Al3NPAs (space group Imm2); PET-OMat-S (machine-learned potential); bulk modulus 95 GPa
Al2 Na5 (space group R-3m); DFT (PBEsol); bulk modulus 17 GPa
ordered ZrAl0.5In0.5 (space group Pmmm); PET-OMAD-S (machine-learned potential); bulk modulus 101 GPa
Ba1 Ni1 Si2 (space group R3m); DFT (PBEsol); bulk modulus 80 GPa
zinc zirconate (ZnZrO3) (space group R-3); rigid-ion Morse (force field); bulk modulus 148 GPa
ordered Mg0.75Zn0.25S0.5Se0.25Te0.25 (space group Pm); DFT (PBEsol); bulk modulus 52 GPa
ordered Hf0.25Zr0.75F2 (space group R3m); SevenNet-0+D3(BJ) (machine-learned potential); bulk modulus 83 GPa
Ba1 Cu2 In1 (space group Pmma); DFT (PBEsol); bulk modulus 46 GPa
Au10 Ta1 V1 (space group Imm2); PET-OMat-S (machine-learned potential) (remark: not the ground state); bulk modulus 146 GPa
Al8P7As (space group F-43m); PET-MAD-S 1.6+D3(BJ) (machine-learned potential); bulk modulus 81 GPa
Al1 Ga1 In1 N3 (space group P3m1); PET-OMat-S (machine-learned potential); bulk modulus 152 GPa
IrAlF6 (space group R-3); DFT (PBEsol); bulk modulus 47 GPa
Mg3Y2Sc (space group P4/mmm); hybrid DFT (HSE06); bulk modulus 46 GPa
C1 Sn3 Ta1 (space group Pm-3m); hybrid DFT (HSE06); bulk modulus 103 GPa
NaSbOCl4 (space group C2/m); r2SCAN+D3(BJ); bulk modulus 28 GPa
ordered Mg0.25Cd0.75Se0.25Te0.75 (space group Pmm2); optPBE-vdW; bulk modulus 37 GPa
Ag2 Al3 La1 (space group P6/mmm); PET-OMAD-S (machine-learned potential); bulk modulus 82 GPa
ordered Mg0.5Hg0.25Zn0.25Te (space group R3m); DFT (PBEsol); bulk modulus 40 GPa
Cu2Ga2Se2TeS (space group C2); DFT (PBEsol); bulk modulus 70 GPa
Ba1 Na2 P2 (space group I4/mmm); DFT (PBEsol); bulk modulus 38 GPa
La1 O8 V2 Y1 (space group I-4m2); PET-OMAD-S (machine-learned potential); bulk modulus 114 GPa
Au4 La1 (space group I4/mmm); PET-OMat-S (machine-learned potential); bulk modulus 95 GPa
PbTaNbO6 (space group Cm); DFT (PBEsol); bulk modulus 95 GPa
Y2ScInO (space group P4/mmm); SevenNet-l3i5 (machine-learned potential); bulk modulus 100 GPa